1. Rh in Fm-3m, brittle cleavage along a (111) sheet of La solutes occupying Rh lattice sites, Γ_La = 4.0 nm⁻² (1 per 4 primitive 2D cells), cell charge q = 0, cleaved between atomic planes spaced by 2.19 Å: PBEsol on rescaled r2SCAN geometries (remark: the same calculation in r2SCAN missed its lab check; may be of another magnetic state) change in relaxed work of separation per La atom (bulk-to-surface segregation energy, negative if embrittling) -3.07 eV, relative change in relaxed cleavage energy compared with the pristine crystal -40.5 %